Simulation summary

Compound & Symmetry & System & Method & Remark & Substitutional energy [eV] \\
\hline
orthorhombic N₄NbTiW₂ & No. 38 & F at the N position (next to 2 Nb, 1 Ti and 3 W), on 1 of 12 sublattice sites & r2SCAN+rVV10 & - & 2.07 \\
tetragonal BeS₂Zn & No. 122 & Ga at the Zn position, on 1 of 8 sublattice sites & LAK & doubtful: it includes the strain energy of another functional's geometry & 2.17 \\
tetragonal BiO₂Y₂ & No. 139 & Hf at the Bi position, on 1 of 5 sublattice sites & PET-MAD-S 1.6 (machine-learned potential) & - & 2.78 \\
15R-SiC & R3m & Nb substituting for Si (site 2 of 5), 1 in 20 & OFR2 & doubtful: it includes the strain energy of another functional's geometry & 3.11 \\
rhombohedral FeNi₄ & No. 166 & Cu at the Ni position (next to 3 Fe and 9 Ni), on 1 of 28 sublattice sites & PET-OMat-S (machine-learned potential) & - & 0.28 \\
tetragonal AgPtZr₄ & No. 123 & Al at the Pt position, on 1 of 4 sublattice sites & PET-OMat-S (machine-learned potential) & - & 1.66 \\
tetragonal Au₂Mg₂Y & No. 139 & Ga at the Au position, on 1 of 10 sublattice sites & hybrid DFT (HSE06) & - & 0.48 \\
trigonal S₂Se₈Sn₄Ti & No. 156 & P at the S position (site 2 of 2), on 1 of 6 sublattice sites & HSE06+D3(BJ) & doubtful: it includes the strain energy of another functional's geometry & 2.27 \\
rhombohedral Cl₆Cu₂InTl & No. 148 & Ge at the In position, on 1 of 4 sublattice sites & PET-OMat-S (machine-learned potential) & - & 1.19 \\
L1₂-ordered AgPt₃ & - & Pb at the Ag position, on 1 of 8 sublattice sites & DFT-PBEsol & - & 0.04 \\
tetragonal CaGaSiZn₂ & No. 119 & Pb at the Ga position, on 1 of 5 sublattice sites & AM05 & doubtful: it includes the strain energy of another functional's geometry & 1.29 \\
cubic SnTi₃ & No. 221 & Au at the Sn position, on 1 of 8 sublattice sites & r2SCAN+D3(BJ) & doubtful: it includes the strain energy of another functional's geometry & 0.07 \\